First-principles data

r²SCAN+U run on NiNbO4 (nickel niobium oxide) in No. 13 finished: bulk modulus K = 179 GPa
r²SCAN+rVV10 run on Rb3UNp3Se8 (rubidium uranium neptunium selenide) in No. 166 finished: conduction-band effective mass = 5.30 mₑ
r²SCAN+rVV10 run on Ba2SrPd intermetallic in No. 71 finished: shear modulus G = 8.9 GPa, modulus of elasticity = 22.0 GPa, ν = 0.24, density = 4.10 g/cc, K = 13.4 GPa, elastic anisotropy (universal index) = 0.45
DFT (r2SCAN) run on HfIrGa intermetallic in No. 189 finished: mean-field transition temperature TMF = 76 K, θCW = 76 K, bandwidth of the spin-wave dispersion = 301 meV
r²SCAN+U run on Ni2TeO6 in No. 136 finished: total magnetic moment per atom = 0.22 Bohr magnetons per atom
DFT (r2SCAN) run on BaSrAg2Zn2 intermetallic in No. 164 finished: bulk modulus K = 37 GPa
DFT (r2SCAN) run on SrLa3Pt8 intermetallic in No. 160 finished: ΔHf = -1.11 eV per atom
DFT (r2SCAN) run on Mg3Nb2O8 (magnesium niobium oxide) in No. 12 finished: r2SCAN band gap without spin-orbit coupling = 4.82 eV